Simulation summary

Crystal; System; Theory; Remark; Result
bare Ru(0001) surface; "reaction Ru(chd)(CO)3 → C9H7O3Ru* + H* (by C-H scission; Ru(chd)(CO)3 = tricarbonyl(1,3-cyclohexadiene)ruthenium) at a full inhibitor layer of bis(dimethylamino)dimethylsilane (bound by SiMe2(NMe2)2 → SiC6H17N2* + ½ H2; 1.9 per nm²), 1.57 nm² supercell, gas pressure 10 Pa"; transition-state theory on rev-vdW-DF2//r2SCAN+rVV10; "not checked against measurements; an unconfirmed saddle; no path to this product was searched; the inhibitors move aside, over an unknown barrier; with estimated vibrations"; log10 of the reverse rate constant in s⁻¹ at 250 °C -13.2
clean TiN(100); "reaction [CHO2]* + MoO2Cl2 → Cl* + [CHO2]MoO2Cl* at a full inhibitor layer of HCOOH (bound by HCOOH → CHO2* + ½ H2; 5.6 per nm²), 1.78 nm² supercell, gas pressure 10 Pa"; transition-state theory on r2SCAN+rVV10; "not checked against measurements; from a constrained structure, not a true saddle; in the adsorbed product the ligand only bridges to the surface; the constraint may raise the top; with estimated vibrations"; log10 of the reverse rate constant in s⁻¹ at 400 °C 8.6